Relaxed structures from a DFT study of interstitial Zr at the 90° Shockley partial in Si (Fd-3m)

They can include metastable forms and reference structures, such as a clean host or a free molecule. Learned potentials proposed many of the starting structures, and made any amorphous part.

The defect in the dipole's cell (Si576Zr), relaxed in r2SCAN:
577
Lattice="18.8433 -18.9121 -0.0004 21.0148 18.9121 -0.0003 0 0 15.3992" pbc="T T T"
Si 16.477 -12.979 0.03
Si 23.091 -12.992 0.043
Si 18.689 -12.196 0.031
Si 25.263 -12.157 0.039
Si 11.938 -9.844 0.025
Si 7.474 -6.66 0.046
Si 9.703 -5.79 0.043
Si 35.417 2.764 0.039
Si 30.799 3.398 0.023
Si 30.737 5.812 0.028
Si 32.972 6.671 0.032
Si 26.258 9.046 0.006
Si 28.495 9.852 0.028
Si 15.151 12.206 0.032
Si 21.751 12.212 0.031
Si 17.337 13.007 0.026
Si 23.968 12.995 0.042
Si 21.02 -16.153 0.088
Si 16.602 -15.337 0.058
Si 9.693 -3.373 0.065
Si 5.068 -2.751 0.1
Si 31.755 -2.752 0.079
Si 38.007 -0.389 0.131
Si 35.775 0.416 0.141
Si 8.652 2.898 0.128
Si 4.351 3.567 0.095
Si 17.243 15.357 0.06
Si 23.872 15.355 0.079
Si 19.425 16.16 0.074
Si 4.748 -0.394 0.248
Si 31.403 -0.413 0.164
Si 2.495 0.402 0.17
Si 9.092 0.619 0.53
Si 11.359 0.631 1.428
Si 15.738 -0.394 1.698
Si 24.642 0.39 1.749
Si 26.323 -3.676 1.848
Si 13.144 -3.473 1.825
Si 19.887 -3.541 1.841
Si 15.443 -2.74 1.825
Si 22.121 -2.742 1.84
Si 28.751 -0.908 1.79
Si 22.386 -0.392 1.786
Si 17.998 0.4 1.767
Si 18.282 2.75 1.825
Si 24.954 2.728 1.849
Si 11.778 2.913 1.787
Si 13.992 3.601 1.808
Si 20.52 3.552 1.842
Si 14.054 5.94 1.848
Si 21.934 -9.862 1.922
Si 15.306 -9.823 1.923
Si 28.521 -9.79 1.875
Si 24.126 -9.068 1.917
Si 17.535 -9.047 1.916
Si 30.73 -6.768 1.879
Si 17.556 -6.687 1.879
Si 24.121 -6.735 1.884
Si 26.319 -5.993 1.869
Si 13.082 -5.854 1.878
Si 19.786 -5.9 1.876
Si 28.554 -3.157 1.864
Zr 30.063 1.166 1.943
Si 27.261 3.463 1.869
Si 20.629 5.911 1.874
Si 27.351 5.854 1.9
Si 29.606 6.623 1.947
Si 16.256 6.72 1.869
Si 22.864 6.698 1.887
Si 9.69 6.805 1.866
Si 16.273 9.067 1.905
Si 22.897 9.061 1.919
Si 11.903 9.825 1.875
Si 25.13 9.841 1.932
Si 18.473 9.862 1.915
Si 18.434 12.217 1.95
Si 17.711 -16.144 2.003
Si 19.905 -15.353 2.006
Si 13.13 -12.981 1.964
Si 19.79 -13 1.965
Si 15.353 -12.188 1.954
Si 21.985 -12.21 1.962
Si 10.817 -9.028 1.951
Si 10.826 -6.623 1.955
Si 6.318 -5.891 1.976
Si 32.889 -5.904 1.95
Si 32.796 -3.551 2.008
Si 6.245 -3.517 2.013
Si 34.976 -2.77 1.99
Si 8.465 -2.651 2.026
Si 5.447 2.767 2.032
Si 32.144 2.802 1.967
Si 34.347 3.574 1.987
Si 7.574 3.662 2.04
Si 7.513 5.994 1.971
Si 29.613 9.029 1.952
Si 25.106 12.213 1.962
Si 20.636 13.004 1.96
Si 20.534 15.359 1.997
Si 22.733 16.149 2.01
Si 1.428 -0.401 2.089
Si 34.745 -0.412 2.078
Si 32.546 0.351 2.074
Si 39.04 0.41 2.071
Si 5.813 0.42 2.2
Si 8.091 -0.312 2.388
Si 12.374 -0.303 3.422
Si 14.666 0.409 3.598
Si 12.022 -2.646 3.742
Si 19.065 -0.398 3.702
Si 25.603 -0.418 3.699
Si 27.855 0.242 3.71
Si 21.317 0.407 3.718
Si 14.998 2.753 3.725
Si 10.778 3.762 3.738
Si 18.637 -9.844 3.848
Si 25.222 -9.831 3.848
Si 20.848 -9.056 3.843
Si 27.419 -9.054 3.806
Si 14.17 -9.05 3.845
Si 14.194 -6.668 3.807
Si 20.866 -6.699 3.809
Si 27.411 -6.736 3.8
Si 29.637 -6.067 3.813
Si 16.447 -5.902 3.799
Si 23.076 -5.905 3.806
Si 29.641 -3.767 3.832
Si 16.543 -3.539 3.757
Si 23.162 -3.549 3.777
Si 18.802 -2.75 3.763
Si 25.375 -2.772 3.774
Si 28.339 2.619 3.815
Si 21.601 2.757 3.767
Si 17.218 3.548 3.752
Si 23.864 3.543 3.778
Si 17.321 5.907 3.789
Si 23.97 5.906 3.809
Si 10.783 6.068 3.778
Si 13.001 6.748 3.777
Si 19.538 6.704 3.802
Si 26.227 6.667 3.824
Si 13.001 9.069 3.798
Si 19.567 9.063 3.835
Si 15.188 9.87 3.828
Si 21.784 9.85 3.847
Si 21.018 -16.156 3.941
Si 16.588 -15.344 3.929
Si 16.469 -12.986 3.89
Si 23.087 -12.997 3.894
Si 18.681 -12.203 3.885
Si 25.259 -12.163 3.891
Si 11.931 -9.854 3.873
Si 7.475 -6.661 3.895
Si 9.704 -5.791 3.892
Si 9.695 -3.374 3.914
Si 5.069 -2.752 3.95
Si 31.688 -2.693 3.906
Si 30.76 3.339 3.917
Si 4.349 3.564 3.946
Si 30.726 5.771 3.868
Si 32.959 6.655 3.886
Si 26.257 9.05 3.853
Si 28.496 9.851 3.877
Si 15.144 12.212 3.861
Si 21.751 12.211 3.88
Si 17.33 13.015 3.876
Si 23.968 12.994 3.892
Si 17.232 15.368 3.92
Si 23.872 15.354 3.929
Si 19.416 16.163 3.925
Si 37.962 -0.391 3.996
Si 2.492 0.399 4.025
Si 35.701 0.401 4.041
Si 35.4 2.758 3.956
Si 8.654 2.898 3.977
Si 4.748 -0.395 4.1
Si 31.036 -0.384 4.127
Si 9.098 0.62 4.379
Si 11.364 0.632 5.277
Si 28.966 -0.637 5.529
Si 15.737 -0.394 5.55
Si 17.996 0.4 5.622
Si 24.588 0.396 5.642
Si 11.781 2.914 5.636
Si 28.52 -9.799 5.727
Si 30.734 -6.799 5.734
Si 17.549 -6.694 5.731
Si 24.14 -6.714 5.735
Si 26.34 -5.951 5.721
Si 13.081 -5.855 5.728
Si 19.778 -5.905 5.73
Si 26.383 -3.622 5.702
Si 13.144 -3.474 5.675
Si 19.877 -3.546 5.697
Si 28.579 -2.921 5.711
Si 15.442 -2.74 5.676
Si 22.107 -2.745 5.7
Si 22.349 -0.393 5.66
Si 18.281 2.75 5.676
Si 24.951 2.735 5.703
Si 27.256 3.481 5.744
Si 13.994 3.602 5.658
Si 20.518 3.551 5.695
Si 14.055 5.941 5.697
Si 20.629 5.911 5.724
Si 27.342 5.861 5.747
Si 16.257 6.721 5.716
Si 22.864 6.698 5.738
Si 9.69 6.798 5.717
Si 16.272 9.069 5.747
Si 11.906 9.802 5.728
Si 13.099 -13.014 5.819
Si 19.792 -12.998 5.816
Si 15.325 -12.207 5.807
Si 21.987 -12.205 5.813
Si 21.94 -9.854 5.773
Si 15.294 -9.838 5.775
Si 17.524 -9.056 5.768
Si 24.133 -9.053 5.768
Si 10.816 -9.03 5.8
Si 10.825 -6.625 5.804
Si 6.318 -5.891 5.825
Si 32.883 -5.91 5.776
Si 32.792 -3.558 5.8
Si 34.955 -2.741 5.84
Si 34.188 3.531 5.849
Si 7.513 5.99 5.822
Si 29.606 6.61 5.795
Si 29.614 9.021 5.797
Si 22.897 9.061 5.768
Si 25.13 9.841 5.781
Si 18.473 9.862 5.762
Si 18.432 12.217 5.795
Si 25.107 12.213 5.811
Si 20.634 13.003 5.808
Si 20.531 15.359 5.845
Si 17.715 -16.145 5.86
Si 19.908 -15.352 5.859
Si 6.247 -3.519 5.861
Si 8.467 -2.652 5.874
Si 1.419 -0.404 5.939
Si 34.551 -0.399 5.945
Si 39.026 0.407 5.92
Si 31.971 2.664 5.881
Si 5.448 2.765 5.881
Si 7.575 3.659 5.89
Si 22.731 16.147 5.859
Si 32.233 0.315 6.033
Si 5.818 0.419 6.047
Si 8.095 -0.313 6.236
Si 12.375 -0.303 7.273
Si 27.935 0.293 7.437
Si 25.673 -0.404 7.539
Si 14.667 0.409 7.451
Si 27.414 -6.738 7.644
Si 29.633 -6.064 7.646
Si 29.631 -3.764 7.623
Si 16.54 -3.539 7.61
Si 23.175 -3.54 7.628
Si 25.391 -2.752 7.616
Si 18.797 -2.75 7.618
Si 12.022 -2.645 7.591
Si 19.056 -0.397 7.564
Si 21.302 0.409 7.59
Si 28.387 2.63 7.643
Si 14.999 2.754 7.576
Si 21.6 2.759 7.621
Si 17.219 3.55 7.604
Si 23.864 3.546 7.634
Si 10.779 3.76 7.587
Si 17.321 5.909 7.638
Si 10.784 6.065 7.629
Si 13.003 6.742 7.63
Si 16.462 -12.991 7.736
Si 23.09 -12.995 7.744
Si 18.676 -12.204 7.734
Si 25.26 -12.162 7.74
Si 11.93 -9.852 7.725
Si 18.637 -9.844 7.697
Si 25.224 -9.83 7.696
Si 20.85 -9.053 7.693
Si 27.419 -9.055 7.654
Si 14.168 -9.049 7.695
Si 7.475 -6.662 7.743
Si 14.192 -6.668 7.658
Si 20.872 -6.695 7.659
Si 16.445 -5.902 7.651
Si 23.084 -5.895 7.656
Si 9.704 -5.791 7.741
Si 30.718 5.791 7.738
Si 23.969 5.908 7.661
Si 19.539 6.703 7.653
Si 26.226 6.671 7.677
Si 32.95 6.662 7.738
Si 13.003 9.061 7.653
Si 19.568 9.062 7.683
Si 26.256 9.051 7.704
Si 21.785 9.849 7.697
Si 28.497 9.849 7.724
Si 15.188 9.869 7.67
Si 15.145 12.211 7.696
Si 21.751 12.209 7.728
Si 17.33 13.014 7.721
Si 23.969 12.991 7.741
Si 21.023 -16.155 7.789
Si 16.564 -15.35 7.769
Si 9.695 -3.374 7.763
Si 31.75 -2.862 7.781
Si 5.069 -2.754 7.797
Si 37.928 -0.392 7.832
Si 35.366 2.758 7.776
Si 8.655 2.897 7.827
Si 30.726 3.38 7.759
Si 4.353 3.565 7.796
Si 17.225 15.366 7.755
Si 23.873 15.352 7.777
Si 19.408 16.163 7.769
Si 4.753 -0.396 7.944
Si 2.502 0.4 7.863
Si 35.654 0.396 7.856
Si 31.287 -0.582 8.088
Si 9.097 0.618 8.229
Si 11.362 0.631 9.127
Si 29.069 -0.617 9.216
Si 15.736 -0.392 9.406
Si 26.425 -3.588 9.537
Si 13.143 -3.472 9.526
Si 19.885 -3.542 9.547
Si 28.642 -2.902 9.524
Si 15.441 -2.738 9.528
Si 22.118 -2.738 9.549
Si 22.385 -0.388 9.509
Si 17.995 0.402 9.483
Si 24.639 0.401 9.482
Si 18.282 2.753 9.529
Si 11.78 2.913 9.487
Si 13.993 3.601 9.509
Si 14.056 5.939 9.55
Si 15.296 -9.837 9.623
Si 21.948 -9.845 9.622
Si 28.521 -9.797 9.576
Si 17.526 -9.054 9.617
Si 24.143 -9.039 9.616
Si 30.734 -6.787 9.576
Si 17.553 -6.691 9.581
Si 24.159 -6.696 9.582
Si 32.908 -5.962 9.643
Si 13.081 -5.853 9.578
Si 19.784 -5.901 9.579
Si 26.363 -5.926 9.564
Si 24.968 2.744 9.554
Si 27.27 3.479 9.564
Si 20.522 3.552 9.55
Si 20.63 5.911 9.577
Si 27.341 5.857 9.599
Si 16.255 6.725 9.565
Si 22.866 6.696 9.592
Si 9.69 6.799 9.566
Si 16.271 9.074 9.595
Si 22.897 9.06 9.62
Si 11.904 9.811 9.576
Si 25.132 9.838 9.635
Si 18.474 9.861 9.61
Si 18.433 12.214 9.64
Si 17.712 -16.142 9.695
Si 19.907 -15.349 9.702
Si 13.1 -13.015 9.664
Si 19.796 -12.993 9.662
Si 15.326 -12.207 9.654
Si 21.991 -12.199 9.661
Si 10.814 -9.025 9.651
Si 10.825 -6.621 9.655
Si 6.318 -5.892 9.674
Si 32.846 -3.632 9.69
Si 6.246 -3.519 9.71
Si 34.983 -2.754 9.696
Si 8.466 -2.652 9.724
Si 39.039 0.41 9.737
Si 31.97 2.658 9.695
Si 5.451 2.766 9.73
Si 34.19 3.528 9.688
Si 7.576 3.66 9.739
Si 7.514 5.991 9.671
Si 29.598 6.632 9.65
Si 29.61 9.034 9.652
Si 25.107 12.21 9.663
Si 20.635 13.003 9.654
Si 20.53 15.358 9.688
Si 22.731 16.147 9.704
Si 1.427 -0.402 9.77
Si 34.625 -0.404 9.821
Si 32.333 0.31 9.949
Si 5.818 0.418 9.895
Si 8.094 -0.314 10.086
Si 12.37 -0.303 11.123
Si 28.084 0.293 11.231
Si 14.66 0.41 11.302
Si 12.02 -2.645 11.442
Si 19.075 -0.395 11.415
Si 25.771 -0.399 11.358
Si 21.334 0.407 11.44
Si 14.996 2.754 11.427
Si 10.778 3.76 11.438
Si 18.644 -9.838 11.545
Si 25.228 -9.824 11.545
Si 14.172 -9.044 11.543
Si 20.857 -9.046 11.541
Si 27.423 -9.047 11.503
Si 14.195 -6.664 11.507
Si 20.882 -6.688 11.507
Si 27.423 -6.726 11.491
Si 29.641 -6.046 11.491
Si 16.448 -5.899 11.499
Si 23.096 -5.886 11.503
Si 29.65 -3.741 11.465
Si 16.543 -3.536 11.459
Si 23.197 -3.53 11.471
Si 18.802 -2.747 11.467
Si 25.42 -2.739 11.454
Si 28.423 2.641 11.466
Si 21.61 2.758 11.474
Si 23.878 3.54 11.486
Si 17.215 3.554 11.453
Si 17.319 5.914 11.488
Si 23.973 5.904 11.516
Si 10.784 6.065 11.479
Si 13.001 6.745 11.479
Si 19.537 6.706 11.503
Si 26.231 6.662 11.531
Si 13.002 9.065 11.501
Si 19.566 9.064 11.533
Si 15.193 9.857 11.532
Si 21.784 9.851 11.547
Si 21.024 -16.153 11.633
Si 16.58 -15.34 11.613
Si 16.472 -12.982 11.581
Si 23.091 -12.992 11.592
Si 18.685 -12.197 11.581
Si 25.262 -12.158 11.589
Si 11.934 -9.845 11.573
Si 7.473 -6.658 11.596
Si 9.703 -5.79 11.592
Si 9.693 -3.374 11.614
Si 31.783 -2.876 11.633
Si 5.068 -2.753 11.646
Si 35.388 2.767 11.612
Si 30.75 3.392 11.588
Si 4.354 3.567 11.642
Si 30.729 5.802 11.578
Si 32.96 6.671 11.583
Si 26.258 9.046 11.559
Si 28.494 9.856 11.577
Si 15.158 12.193 11.571
Si 21.75 12.211 11.577
Si 17.34 13.004 11.573
Si 23.968 12.993 11.59
Si 17.243 15.353 11.61
Si 23.871 15.353 11.625
Si 19.422 16.16 11.62
Si 37.999 -0.388 11.667
Si 2.496 0.401 11.708
Si 35.766 0.417 11.682
Si 8.653 2.897 11.677
Si 4.749 -0.396 11.791
Si 31.373 -0.589 11.96
Si 9.094 0.618 12.08
Si 11.359 0.631 12.978
Si 29.153 -0.607 13.089
Si 15.734 -0.393 13.251
Si 17.991 0.403 13.322
Si 24.724 0.381 13.328
Si 11.779 2.913 13.338
Si 28.522 -9.795 13.423
Si 30.737 -6.779 13.424
Si 17.558 -6.686 13.428
Si 24.164 -6.69 13.431
Si 13.082 -5.852 13.427
Si 19.789 -5.897 13.426
Si 26.37 -5.916 13.412
Si 26.435 -3.576 13.384
Si 13.142 -3.472 13.375
Si 19.894 -3.538 13.393
Si 28.652 -2.883 13.367
Si 15.441 -2.739 13.376
Si 22.131 -2.737 13.392
Si 22.438 -0.391 13.353
Si 24.986 2.73 13.408
Si 18.28 2.753 13.375
Si 27.294 3.456 13.397
Si 13.992 3.602 13.36
Si 20.518 3.554 13.395
Si 14.054 5.942 13.4
Si 20.628 5.913 13.426
Si 16.255 6.722 13.42
Si 22.864 6.699 13.439
Si 9.69 6.801 13.415
Si 11.904 9.816 13.424
Si 17.726 -16.139 13.539
Si 19.917 -15.345 13.549
Si 13.118 -12.996 13.508
Si 19.8 -12.99 13.511
Si 15.341 -12.194 13.501
Si 21.995 -12.195 13.51
Si 15.303 -9.827 13.471
Si 21.952 -9.841 13.47
Si 10.818 -9.025 13.501
Si 17.533 -9.047 13.465
Si 24.147 -9.034 13.465
Si 10.826 -6.621 13.505
Si 6.316 -5.89 13.526
Si 32.909 -5.947 13.505
Si 34.991 -2.76 13.54
Si 32.017 2.675 13.506
Si 34.22 3.553 13.525
Si 27.357 5.846 13.454
Si 7.513 5.992 13.52
Si 29.609 6.632 13.494
Si 29.613 9.035 13.501
Si 16.273 9.069 13.457
Si 22.896 9.062 13.469
Si 25.13 9.84 13.484
Si 18.475 9.86 13.463
Si 18.437 12.213 13.496
Si 25.105 12.213 13.513
Si 20.637 13.003 13.507
Si 20.537 15.358 13.542
Si 32.838 -3.611 13.571
Si 6.244 -3.517 13.561
Si 8.464 -2.651 13.574
Si 1.438 -0.401 13.628
Si 34.748 -0.399 13.615
Si 39.057 0.414 13.598
Si 5.446 2.766 13.58
Si 7.573 3.66 13.589
Si 22.736 16.148 13.557
Si 5.811 0.418 13.746
Si 32.529 0.366 13.698
Si 8.089 -0.313 13.936
Si 12.37 -0.303 14.973
Si 28.18 0.245 15.144
Si 14.662 0.409 15.15
Si 19.072 -0.396 15.248
Si 27.423 -6.721 15.339
Si 29.646 -6.033 15.339
Si 16.45 -5.899 15.348
Si 29.662 -3.722 15.305
Si 16.544 -3.536 15.306
Si 23.196 -3.53 15.32
Si 18.804 -2.748 15.31
Si 25.421 -2.744 15.307
Si 12.02 -2.646 15.292
Si 25.813 -0.401 15.255
Si 21.328 0.406 15.261
Si 28.415 2.643 15.342
Si 14.996 2.753 15.276
Si 21.606 2.758 15.315
Si 17.216 3.55 15.303
Si 23.871 3.542 15.324
Si 10.777 3.762 15.288
Si 17.32 5.908 15.34
Si 10.783 6.067 15.329
Si 13 6.749 15.329
Si 18.644 -9.836 15.394
Si 25.228 -9.824 15.394
Si 14.176 -9.042 15.393
Si 20.857 -9.047 15.39
Si 27.425 -9.043 15.35
Si 14.196 -6.663 15.356
Si 20.88 -6.688 15.354
Si 23.093 -5.889 15.351
Si 23.972 5.904 15.359
Si 19.537 6.705 15.353
Si 26.231 6.661 15.375
Si 13 9.071 15.351
Si 19.567 9.064 15.386
Si 15.19 9.865 15.387
Si 21.784 9.852 15.397
